Calculations on CoAl (cobalt aluminide) [Pm-3m] (in biaxial tension in (111), equal strains in the plane, free along its normal) with r2SCAN (remark: run without spin, though a magnetic state lies lower at the highest stress) yield a d(Co–Al) of the most stretched bond at biaxial strain ε = 22% of 2.915 Å and a d(Co–Al) of the most stretched bond at biaxial strain ε = 24% of 2.959 Å.